Al3WMo2O12 in C2/m / rMS-RPBEl (remark: doubtful: it includes the strain energy of another functional's geometry) / excess enthalpy over a mechanical mixture of Cmmm WAlO4 and Cmmm MoAlO4: -39.33 meV per atom